Simulation summary

GaAlZn2Ag2Se6 (P1) / DFT-r2SCAN / volume 24.1 Å³ per atom